DFT results

Q: What does r²SCAN+rVV10 give for Nb2Te3S (P3m1)?
A: The states at the Fermi level per eV per atom of its element (Nb 4d) is 1.03, the states at the Fermi level per eV per atom of its element (Te 5s) is 0.007, the states at the Fermi level per eV per atom of its element (Te 5p) is 0.12 and the states at the Fermi level per eV per atom of its element (S 3p) is 0.30.

Task: estimate the r2SCAN meta-GGA result for Ca2FePt3Si4 (P-4m2).
Answer: states at the Fermi level per eV per atom of its element (Ca 3d) 0.25, states at the Fermi level per eV per atom of its element (Fe 3d) 1.09, states at the Fermi level per eV per atom of its element (Pt 5d) 0.19 and states at the Fermi level per eV per atom of its element (Si 3p) 0.28

Task: estimate the r2SCAN meta-GGA result for NbCo3 (P6_3/mmc).
Answer: states at the Fermi level per eV per atom of its element (Nb 4d) 0.38 and states at the Fermi level per eV per atom of its element (Co 3d) 0.59

Q: What does r2SCAN meta-GGA give for Pd8GaBi2 (C2/m)?
A: The states at the Fermi level per eV per atom of its element (Pd 4d) is 0.26, the states at the Fermi level per eV per atom of its element (Ga 4s) is 0.059, the states at the Fermi level per eV per atom of its element (Ga 4p) is 0.28, the states at the Fermi level per eV per atom of its element (Bi 6s) is 0.061 and the states at the Fermi level per eV per atom of its element (Bi 6p) is 0.42.

Task: estimate the r2SCAN meta-GGA result for Sr2PdPt3Al4 (P-4m2).
Answer: states at the Fermi level per eV per atom of its element (Sr 4d) 0.43, states at the Fermi level per eV per atom of its element (Pd 4d) 0.23, states at the Fermi level per eV per atom of its element (Pt 5d) 0.26 and states at the Fermi level per eV per atom of its element (Al 3p) 0.50

Q: What does r2SCAN meta-GGA give for Rh6SiB3 (P2_1/m)?
A: The states at the Fermi level per eV per atom of its element (Rh 4d) is 0.82, the states at the Fermi level per eV per atom of its element (Si 3p) is 0.16 and the states at the Fermi level per eV per atom of its element (B 2p) is 0.095.

Q: What does r2SCAN meta-GGA give for Y3PtAu2 (P4/mmm)?
A: The states at the Fermi level per eV per atom of its element (Y 4d) is 0.69, the states at the Fermi level per eV per atom of its element (Pt 5d) is 0.26 and the states at the Fermi level per eV per atom of its element (Au 5d) is 0.098.

Task: estimate the r2SCAN meta-GGA result for HfTa2N4 (Cmcm).
Answer: states at the Fermi level per eV per atom of its element (Hf 5d) 0.30, states at the Fermi level per eV per atom of its element (Ta 5d) 0.77 and states at the Fermi level per eV per atom of its element (N 2p) 0.14